Computed values

Q: What does DFT (PBEsol) give for Ru$_{5}$Si$_{3}$ in Pbam?
A: The distance from Si to its farthest first-shell neighbor is 3.073 Å.

Q: What does DFT (PBEsol) give for ordered Sn$_{0.5}$Si$_{0.5}$O$_{2}$ in P2 (+1.6% biaxial strain in the (010) plane)?
A: The distance from Si to its farthest first-shell neighbor is 1.651 Å and the ε$_{⊥}$ (normal to the (010) plane) is -1.658 %.

Task: estimate the DFT (PBE) result for Hf$_{2}$TiMoSi$_{4}$ in Pmmm.
Answer: distance from Si to its farthest first-shell neighbor 3.049 Å

Task: estimate the DFT (PBEsol) result for ordered Si$_{0.5}$Ge$_{0.5}$ in Pm (-3% uniaxial strain along [001]).
Answer: distance from Si to its farthest first-shell neighbor 2.413 Å and average Poisson strain 0.680 %

Q: What does r2SCAN meta-GGA give for Sn$_{2}$GeSiO$_{8}$ in Pmmm?
A: The distance from Si to its farthest first-shell neighbor is 1.934 Å.

Q: What does DFT (PBEsol) give for PbSiGe2 in Pmm2 (-0.8% uniaxial strain along [100])?
A: The distance from Si to its farthest first-shell neighbor is 2.636 Å and the average Poisson strain is 0.213 %.

Q: What does DFT (PBE) give for ordered Ge$_{0.25}$Si$_{0.75}$O$_{2}$ in C2/m (-3% biaxial strain in the (100) plane)?
A: The distance from Si to its farthest first-shell neighbor is 1.878 Å and the ε$_{⊥}$ (normal to the (100) plane) is 2.949 %.

Task: estimate the DFT (PBEsol) result for Si3Ge5 in Pm (+1% biaxial strain in the (010) plane).
Answer: distance from Si to its farthest first-shell neighbor 2.447 Å and ε$_{⊥}$ (normal to the (010) plane) -0.461 %

Task: estimate the DFT (PBEsol) result for HfMoSi in Pnma (+1.5% biaxial strain in the (001) plane).
Answer: distance from Si to its farthest first-shell neighbor 2.869 Å and ε$_{⊥}$ (normal to the (001) plane) -0.941 %

Task: estimate the DFT (PBE) result for GeSi$_{2}$ in C2/m (+3% uniaxial strain along [100]).
Answer: distance from Si to its farthest first-shell neighbor 2.466 Å and average Poisson strain -0.611 %

Task: estimate the DFT (PBEsol) result for Ge$_{2}$Si in C2/m (+0.5% biaxial strain in the (010) plane).
Answer: distance from Si to its farthest first-shell neighbor 2.421 Å and ε$_{⊥}$ (normal to the (010) plane) -0.237 %

Q: What does r2SCAN meta-GGA give for ordered Ge$_{1.5}$Si$_{1.5}$N$_{4}$ in Pm (-1.5% biaxial strain in the (001) plane)?
A: The distance from Si to its farthest first-shell neighbor is 1.760 Å and the ε$_{⊥}$ (normal to the (001) plane) is 1.130 %.

Task: estimate the DFT (PBEsol) result for MnP-type NiSi in Pnma.
Answer: distance from Si to its farthest first-shell neighbor 2.663 Å

Q: What does DFT (PBEsol) give for SnGe3Si2N8 in Pm (+0.8% biaxial strain in the (001) plane)?
A: The distance from Si to its farthest first-shell neighbor is 1.818 Å and the ε$_{⊥}$ (normal to the (001) plane) is -0.526 %.

Task: estimate the DFT-LDA result for W$_{2}$MoSi$_{6}$ in C222 (-3.6% biaxial strain in the (010) plane).
Answer: distance from Si to its farthest first-shell neighbor 2.741 Å and ε$_{⊥}$ (normal to the (010) plane) 2.367 %

Task: estimate the DFT (PBE) result for Al$_{2}$GeSiO$_{7}$ in Cm (+0.5% biaxial strain in the (001) plane).
Answer: distance from Si to its farthest first-shell neighbor 1.703 Å and ε$_{⊥}$ (normal to the (001) plane) -0.385 %

Task: estimate the DFT (PBE) result for ordered PtGe$_{0.5}$Si$_{0.5}$ in Pmn2$_{1}$ (-3% biaxial strain in the (001) plane).
Answer: distance from Si to its farthest first-shell neighbor 2.645 Å and ε$_{⊥}$ (normal to the (001) plane) 3.292 %

Task: estimate the DFT (PBEsol) result for TiVSi4 in Amm2.
Answer: distance from Si to its farthest first-shell neighbor 3.092 Å

Task: estimate the DFT (PBEsol) result for Ni4GeSi3 in P21 (-3% biaxial strain in the (001) plane).
Answer: distance from Si to its farthest first-shell neighbor 2.748 Å and ε$_{⊥}$ (normal to the (001) plane) 4.718 %

Task: estimate the DFT (PBEsol) result for SiCO$_{4}$ in C222$_{1}$ (-3.6% uniaxial strain along [001]).
Answer: distance from Si to its farthest first-shell neighbor 1.638 Å and average Poisson strain 0.530 %

Q: What does DFT (PBE) give for GeSi$_{2}$O$_{6}$ in C222 (-0.8% uniaxial strain along [100])?
A: The distance from Si to its farthest first-shell neighbor is 1.627 Å and the average Poisson strain is 0.280 %.

Q: What does r2SCAN meta-GGA give for ordered NiSi$_{0.25}$Ge$_{0.75}$ in Pmn2$_{1}$ (-3% uniaxial strain along [001])?
A: The distance from Si to its farthest first-shell neighbor is 2.403 Å and the average Poisson strain is 0.943 %.

Task: estimate the DFT (PBEsol) result for ordered Ge$_{0.75}$Si$_{0.25}$O$_{2}$ in P2 (-1.5% biaxial strain in the (100) plane).
Answer: distance from Si to its farthest first-shell neighbor 1.837 Å and ε$_{⊥}$ (normal to the (100) plane) 1.257 %

Q: What does DFT (PBE) give for SnSi$_{2}$O$_{6}$ in C2 (at 3 GPa)?
A: The distance from Si to its farthest first-shell neighbor is 1.643 Å and the volume change is -8.425 %.